Simulation summary

| crystal | symmetry | system | theory | plasma frequency of the Drude term [eV] |
|---|---|---|---|---|
| ThSbTe2 | Cmcm, #63 | wavelength: 800, thickness: 10 | PBEsol, from the optical spectrum | 5.00 |
| PdCuZn2 | Fm-3m, #225 | - | r²SCAN, from the optical spectrum | 9.17 |
| C14 Laves phase Na2Ba | P63/mmc | - | r²SCAN, from the optical spectrum | 2.24 |
| K3Cu4Se4 | P-6m2 | - | r²SCAN+rVV10, from the optical spectrum | 2.61 |
| orthorhombic BaNi2P4 | - | - | r²SCAN, from the optical spectrum | 3.52 |
| BaIn | Pm-3m, #221 | wavelength: 633, thickness: 10 | PBE, from the optical spectrum | 4.23 |
| AcGaO | P2_1/m, #11 | wavelength: 1064, thickness: 10 | r²SCAN, from the optical spectrum | 2.65 |
| CaCd2Ge2 | I4/mmm, #139 | - | r²SCAN, from the optical spectrum | 4.61 |
| Li2Hg2In | I4mm, #107 | wavelength: 250, thickness: 10 | PBE, from the optical spectrum | 7.18 |
| Y4CI5 | C2/m, #12 | - | r²SCAN+rVV10, from the optical spectrum | 1.66 |
| Li6NiZn2Si3 | I-4m2, #119 | - | r²SCAN, from the optical spectrum | 4.42 |
| K2Ag3Cl | P321 | - | r²SCAN, from the optical spectrum | 4.87 |
| CuZnAl | P-3m1, #164 | - | r²SCAN, from the optical spectrum | 7.59 |
| CaMgPb2 | P4/mmm | wavelength: 633, thickness: 10 | PBEsol, from the optical spectrum | 6.83 |
| YBiTe2 | Cmcm, #63 | - | r²SCAN, from the optical spectrum | 2.61 |
| Y2Mo3Pb4 | Immm, #71 | - | r²SCAN, from the optical spectrum | 2.16 |
| Ba4Sb4I3 | I4/mmm, #139 | - | r²SCAN, from the optical spectrum | 4.44 |
| Y3Pd2Pt4In3 | I4/mmm, #139 | - | r²SCAN, from the optical spectrum | 5.71 |
| BaGe3 | P6_3/mmc, #194 | - | r²SCAN+rVV10, from the optical spectrum | 5.71 |
| PdIn3 | P4/mmm | - | r²SCAN, from the optical spectrum | 7.92 |
| K2Cu3S3 | P63/mcm | - | r²SCAN, from the optical spectrum | 2.97 |
| NbPd3In2 | P4/mmm, #123 | - | r²SCAN, from the optical spectrum | 5.86 |
| Li2BC | R3m, #160 | - | r²SCAN+rVV10, from the optical spectrum | 5.26 |
| ZnPdCl5 | I-4 | wavelength: 633, thickness: 10 | PBE, from the optical spectrum | 2.57 |